- ScGa2Cu3O6 in C2/m: DFT (r2SCAN) mean Sc–neighbor distance (6 nearest neighbors) 2.115 Å, mean Ga–neighbor distance (6 nearest neighbors) 2.000 Å